First-principles data

Crystal  Symmetry  Theory  Mean distance from Rh to its 8 nearest neighbours [Å]
Sc2CoRh3Sn2  Fmmm  r2SCAN  2.768